First-principles data

Q: What does a collision-limit estimate on ωB97M(2)//PBE0-D3(BJ) give for the gas-phase reaction Ru(dmp)2 → Ru(dmp) + dmp (dmp: 3-dimethylaminopropyl) (remark: not checked against measurements; far from the other functionals; a ground state's spin is unsure)?
A: The log10 of an upper bound on the high-pressure rate constant in s⁻¹ (200 °C) is -22.8, the log10 of an upper bound on the high-pressure rate constant in s⁻¹ (300 °C) is -14.8 and the log10 of an upper bound on the high-pressure rate constant in s⁻¹ (400 °C) is -9.3.

Q: What does RPBE give for Pd (Fm-3m) (remark: this method wrongly makes the bulk metal magnetic)?
A: The cohesive energy is 3.09 eV/atom.
Experiment gives it a cohesive energy of 3.936 eV per atom (0 K).

Task: estimate the LAK on r²SCAN geometries result for a Zn atom (bonded to 4 O at 1.91 to 2.03 Å) in non-crystalline Ga-Zn oxide of metal composition Ga:Zn = 2:1 (pristine, quenched model 1) (remark: such values missed their lab check; a learned potential made the glass).
Answer: quadrupole coupling C_Q of ⁶⁷Zn -19.8 MHz

Task: estimate the r2SCAN result for a Ga atom (bonded to 4 O; 3.85 Å from the defect) at an O vacancy (charge +2; the missing O was bonded to 2 In and 2 Zn; nearest metals Zn at 2.5 Å, Zn at 2.5 Å, In at 2.5 Å, In at 3.0 Å and Zn at 3.1 Å) in amorphous phase of In-Ga-Zn-O with 2:1:3 cation stoichiometry (remark: such values missed their lab check; a learned potential made the glass).
Answer: quadrupole coupling C_Q of ⁷¹Ga -9.2 MHz and field-gradient asymmetry η 0.67

Task: estimate the optB88-vdW//rev-vdW-DF2 result for the surface step CH$_2$C(O)CHO* + O* → CH$_2$C(O)CO* + OH* on the (111) face of copper (remark: not checked against measurements).
Answer: reaction energy (each species adsorbed separately) 0.04 eV

Q: What does RPBE ΔSCF on r²SCAN+rVV10 geometries give for an O atom (bonded to N, and to Mo of the surface) of intact adsorbed N2O on bare Mo(110) (coverage 0.89 per nm²) (remark: not checked against measurements; at best metastable, as a reacted form is lower)?
A: The core-level O 1s binding-energy shift (relative to O bonded to N in gaseous N2O, after adding the adsorbate-free surface's work function) is -6.50 eV.

Q: What does r2SCAN give for an In atom (bonded to 6 O; 3.94 Å from the defect) at an O vacancy (charge 0; the missing O was bonded to 2 In and 1 Ga; nearest metals In at 2.4 Å, In at 2.5 Å, Ga at 3.1 Å, Ga at 3.4 Å and In at 3.5 Å) in amorphous InGaZnO4 of low density (5.24 g/cm³) (remark: such values missed their lab check, which had only other elements; a learned potential made the glass)?
A: The quadrupole coupling C_Q of ¹¹⁵In is 144 MHz and the field-gradient asymmetry η is 0.89.

Task: estimate the scalar-relativistic ωB97M-V result for an isolated neutral Ti–In atom pair (most stable electronic state found within the spin-unrestricted approach) (remark: unlike r2SCAN's).
Answer: net number of unpaired spins (0.6 Å apart) 1, net number of unpaired spins (1.1 Å apart) 3, net number of unpaired spins (1.5 Å apart) 1, net number of unpaired spins (1.6 Å apart) 1 and net number of unpaired spins (2.4 Å apart) 3

Q: What does PBEsol give for Ni2TaAl (Fm-3m) (remark: the lattice has imaginary phonons at 295 K in one or more functionals)?
A: The lattice constant a is 5.9203 Å.
Measurements on it find a = 5.949 Å (Cu2MnAl type).

Task: estimate the r²SCAN+rVV10 result for the 16-formula-unit anatase TiO$_2$ cell containing 1 substitutional Sr_Ti and 2 interstitial H_i (most stable arrangement identified, C2 cell fully relaxed at 0 GPa) (remark: not checked against measurements).
Answer: share of O in the valence band edge 0.97 and share of Ti in the conduction band edge 0.96

Q: What does r2SCAN give for Ba$_2$NiSi$_3$ (P$\bar{6}$2m, hexagonal) (r2SCAN-relaxed structure)?
A: The ballistic conductance per area (across the (0001) plane) is 0.414 ×10¹⁵ S/m², the ballistic conductance per area (across the (10-10) plane) is 0.120 ×10¹⁵ S/m², the ballistic conductance per area (across the (11-20) plane) is 0.120 ×10¹⁵ S/m² and the ballistic conductance per area (across the (10-11) plane) is 0.390 ×10¹⁵ S/m².

Q: What does r²SCAN+rVV10 give for the band of the O-H stretch of hydrogen-bonded OH bonded to Si (the highest in wavenumber of 3 such; one mode per cell) at the reacting site before the step O-H* + O-SiMe2(NMe2)* → (O)2SiMe2* + HNMe2 (earlier: SiMe2(NMe2)2 binds at O-H and loses NMe2 as HNMe2) on amorphous SiO$_2$ with a surface OH density of 4.1 nm⁻² (1.5 nm² supercell) (remark: one small patch, and a learned potential made the glass)?
A: The mean length of the stretching bonds is 0.969 Å, the Cartesian force constant between the bond's two atoms (along the bond) is 46.0 eV/Å² and the hydrogen-bond length from H to O is 2.01 Å.

Q: What does r²SCAN+rVV10 give for the clean Ir(100) surface after uptake of 3.4 H atoms/nm² (surface unit cell of 1.18 nm²) (remark: from a provisional projection)?
A: The mean H-Ir ICOHP (added H bonded to 2 Ir) is -2.22 eV and the mean H-Ir bond order ICOBI (added H bonded to 2 Ir) is 0.32.

Task: estimate the HSE06 on r²SCAN geometries result for a Ga atom (bonded to 5 O; 3.40 Å from the defect) at interstitial H (charge +1; as a hydroxyl; nearest metals Ga at 2.4 Å, Ga at 2.5 Å, Ga at 2.7 Å, Ga at 3.1 Å and Ga at 3.3 Å) in Ga$_2$O$_3$ in the amorphous state (remark: such values missed their lab check; a learned potential made the glass; includes a lasting rearrangement of the glass).
Answer: quadrupole coupling C_Q of ⁷¹Ga 18.2 MHz

Task: estimate the LAK on r²SCAN geometries result for an O atom (bonded to 2 In and 1 Zn at 1.93 to 2.08 Å) in amorphous In-Ga-Zn oxide (In:Ga:Zn = 10:1:1) (defect-free, quenched sample 1) (remark: such values missed their lab check; a learned potential made the glass).
Answer: quadrupole coupling C_Q of ¹⁷O 4.48 MHz

Task: estimate the rev-vdW-DF2 result for CH$_3$CH(CH$_3$)CH$_2$C(CH$_3$)CH$_3$ adsorbed on the Ru(10$\bar{1}$1) surface.
Answer: shortest bond from adsorbate C to surface Ru 2.17 Å, shortest bond from adsorbate H to surface Ru 2.01 Å and longest C-C bond length within the adsorbate 1.54 Å

Task: estimate the scalar-relativistic r²SCAN result for an isolated neutral Lu–Ir atom pair (most stable electronic state found within the spin-unrestricted approach).
Answer: expectation value of S² (1.6 Å apart) 0.01, expectation value of S² (1.8 Å apart) 0.00 and expectation value of S² (2 Å apart) 0.00

Q: What does PBE0-D3(BJ) give for gaseous Cu(hfac)(vtms) (hfac: hexafluoroacetylacetonate, vtms: vinyltrimethylsilane, SiC5H12)?
A: The dipole moment is 3.47 D, the HOMO energy is -7.38 eV, the calculated HOMO-LUMO gap is 4.94 eV, the zero-point energy is 584.6 kJ/mol and the standard entropy at 298 K is 683 J/(mol K).

Q: What does r2SCAN give for an H atom (of a hydroxyl; nearest O at 0.969 and 2.18 Å; its O has Zn at 1.99 Å (which has 5 O), Zn at 2.01 Å (4 O)) at interstitial H (charge -1; as a hydroxyl; nearest metals Zn at 2.4 Å, Zn at 2.5 Å, Zn at 2.8 Å, In at 2.9 Å and Ga at 2.9 Å) in amorphous phase of In-Ga-Zn-O with 1:3:2 cation stoichiometry (remark: such values missed their lab check, which had only other elements; a learned potential made the glass; metals trap two of the electrons, and in HSE06 such forms are almost never as stable as charge +1)?
A: The quadrupole coupling C_Q of ²H is 0.294 MHz and the field-gradient asymmetry η is 0.01.

Task: estimate the r2SCAN result for P21/m AuAl(010) with a flat, clean surface (160 Å² surface cell, cell with β = 92°) (remark: not checked against measurements).
Answer: fraction of reflected electrons that keep their in-plane wavevector 1 and fraction of electrons reflected into another band 0.17

Q: What does r²SCAN on r²SCAN+rVV10 geometries give for intact adsorbed TaCl5 on hydroxylated α-Al2O3(0001), with 15.3 bridging OH per nm² (coverage 0.73 per nm²) (remark: a bond of the surface opens)?
A: The shift of the vacuum level by the adsorbate (relative to the adsorbate-free surface) is 1.56 eV.

Task: estimate the ωB97M-V/C-PCM//B3LYP-D4 result for the oxidative reaction between the HO$_2$⁻ ion and the Si–H bond of Si(GeH$_3$)(SiH$_3$)$_2$–H (model cluster for SiGe) in aqueous medium (stepwise oxidation mechanism, 3 additional explicit waters, etchant concentration 1 mol/L) (remark: this method missed its lab check).
Answer: Gibbs energy of the reactant complex relative to the separated reactants (25 °C) 27.3 kJ/mol, Gibbs energy of the first transition state relative to the separated reactants (Si-O forms, 25 °C) 27.8 kJ/mol, Gibbs energy of the intermediate relative to the separated reactants (adduct, 25 °C) 3.7 kJ/mol and Gibbs energy of the product complex relative to the separated reactants (25 °C) -409.9 kJ/mol

Q: What does PBEsol ΔSCF on r²SCAN geometries give for substitutional W on the Hf site (W$_{Hf}$) in HZO (Pc, monoclinic) (polar orthorhombic phase, Hf and Zr in alternate (001) planes, charge +2, atom: Zr with 7 O at 2.12 to 2.26 Å, 3.7 Å from the defect) (remark: such values missed their lab check, which had only other elements)?
A: The core-level Zr 3d binding-energy shift (relative to the perfect crystal) is 0.41 eV.

Task: estimate the ωB97M-V//r²SCAN+rVV10 result for the reaction O-H* + MoO2Cl2 → O-MoO2Cl* + HCl on a-Ta$_2$O$_5$ (4.7 OH/nm²) (1.27 nm² surface unit cell) (remark: r2SCAN+rVV10 missed its lab check on barriers; a higher saddle may lie on the way; a lower path may exist; a proton moves first, over the path's highest saddle; one patch of a glass that a learned potential made; other bonds change too; the slab has a lower form).
Answer: transition-state energy (relative to the separated reactants, after a proton's move) -1.12 eV

Task: estimate the HSE06 result for substitutional B on the Si site (B$_{Si}$) in β-silicon carbide (minimum-energy configuration at every charge state) (remark: not checked against measurements).
Answer: lowest principal value of the elastic dipole (positive if it expands the crystal) (charge 0) -8.1 eV, middle principal value of the elastic dipole (positive if it expands the crystal) (charge 0) -8.1 eV and highest principal value of the elastic dipole (positive if it expands the crystal) (charge 0) -1.8 eV

Q: What does RPBE//rev-vdW-DF2 give for CH$_2$NH$_2$ on tetragonal WSi$_2$(112) with Si termination (remark: the same calculation in rev-vdW-DF2 missed its lab check)?
A: The formation energy (against CH4(g), NH3(g) and H2(g)) is 0.97 eV.

Task: estimate the HSE06 on r²SCAN geometries result for an O atom (neighbours Ga at 1.84 Å (which has 4 O), Ga at 1.90 Å (3 O), In at 2.10 Å (5 O); 2.87 Å from the defect) at an O vacancy holding one H (charge -1; as H on metal; the missing O was bonded to 2 Ga and 1 Zn; nearest metals Zn at 1.7 Å, Ga at 1.8 Å, Ga at 2.6 Å, Zn at 2.9 Å and In at 3.2 Å) in amorphous phase of In-Ga-Zn-O with 2:1:2 cation stoichiometry (remark: such values missed their lab check; a learned potential made the glass; it may ionize in a larger cell; metals trap two of the electrons, and in HSE06 such forms are almost never as stable as charge +1; includes a lasting rearrangement of the glass).
Answer: quadrupole coupling C_Q of ¹⁷O 6.51 MHz and field-gradient asymmetry η 0.36

Q: What does optB88-vdW//r²SCAN+rVV10 give for the reaction O-H* + HfI4 → O-HfI3* + HI at a full inhibitor layer of bis(dimethylamino)dimethylsilane (bound by SiMe2(NMe2)2 + H* → SiC4H12N* + C2H7N; 1.7 per nm²) on a-HfO$_2$ (6.7 OH/nm²) (1.19 nm² surface unit cell) (remark: not checked against measurements; includes a rearrangement of the surface; one patch of a glass that a learned potential made; other bonds change too)?
A: The reaction energy (from the separated reactants to the separated products) is -2.21 eV.

Q: What does harmonic transition-state theory on RPBE//rev-vdW-DF2 give for the reaction AlH(CH3)2Br* + TaBr4* → Al(CH3)2Br* + TaHBr4* on Al-terminated Al3Ta(110) (remark: close to its periodic image, so may depend on the cell's size; the barrier may be too low, as DFT didn't follow the whole path; a much lower path may exist)?
A: The log10 of the forward rate constant in s⁻¹ (200 °C, per site at unit coverages) is -17.0, the log10 of the forward rate constant in s⁻¹ (300 °C, per site at unit coverages) is -12.0, the log10 of the forward rate constant in s⁻¹ (400 °C, per site at unit coverages) is -8.5 and the log10 of the backward rate constant in s⁻¹ (300 °C, per site at unit coverages) is -9.2.

Task: estimate the ωB97M-V/SMD//B3LYP-D4 result for the aqueous reaction H2O2 + [B(OH)3(OOH)]⁻ → H2O + [B(OH)2(OOH)2]⁻ (undissociated molecules at 1 mol/L in pure water, no explicit solvent) (remark: checked against only a few measurements).
Answer: Gibbs energy of reaction at 25 °C -10.0 kJ/mol and electronic energy of reaction -20.3 kJ/mol

Task: estimate the LAK on r²SCAN geometries result for an In atom (neighbours O at 2.11, 2.14, 2.16 and 2.21 Å; nearest metal In at 2.90 Å; 2.14 Å from the defect) with the most spin in its sphere at an O vacancy holding one H (charge 0; as H on metal; the missing O was bonded to 2 In and 1 Ga; nearest metals In at 2.0 Å, In at 2.1 Å, In at 3.4 Å, In at 3.5 Å and In at 3.7 Å) in non-crystalline In-Ga oxide of metal composition In:Ga = 3:1 (remark: not checked against measurements; a learned potential made the glass; the isotropic part lacks core polarization; this form is never the stable one in HSE06).
Answer: isotropic ¹¹⁵In hyperfine coupling 2520 MHz, principal ¹¹⁵In hyperfine value (smallest in size) 2446 MHz, principal ¹¹⁵In hyperfine value (middle in size) 2449 MHz and principal ¹¹⁵In hyperfine value (largest in size) 2667 MHz

Task: estimate the ωB97M(2)//PBE0-D3(BJ) result for the gas-phase reaction IrCl(CO)2 + NH3 → Ir(NH2)(CO)2 + HCl (remark: not checked against measurements; the saddle lies below the separated products; a lower saddle may have been missed; the barrier from the reactants' complex may be much higher).
Answer: activation enthalpy at 298 K (one step, from separated reactants) 48.5 kJ/mol